Computed values

We ran r2SCAN+D3(BJ) on PtF2Br2 (Cmmm, no. 65) and found that its V/N is 19.0 Å^3/atom.

When MgAl2Se4 (I-42m, no. 121) (+1.5% (001) biaxial strain) is calculated with r2SCAN+D3(BJ), the wavenumber of the lowest-lying optical phonon at the Brillouin zone centre (negative if imaginary) is 95.55 cm⁻¹, the mean high-frequency relative permittivity is 5.019, the long-wavelength index of refraction (isotropic average) is 2.240 and the double refraction (ne − no) is -0.080.